At the DFT (r2SCAN) level, LiTlNpS3 [Cmcm] shows a hole mass (along a) of 1.3 m_e and a hole mass (along c) of 2.5 m_e.

At the r²SCAN+rVV10 level, CoSCl [Pmmn] shows a formation energy of -0.7 eV per atom.

At the DFT (r2SCAN) level, La₂RhCu [Amm2] shows an electrons per atom (filled shells, Cu 3d) of 9.7 and a band centre from the Fermi level (filled shells, Cu 3d) of -3.36 eV.

At the r²SCAN+rVV10 level, GaAlCl₄ [Pnna] shows a bulk modulus of 16 GPa.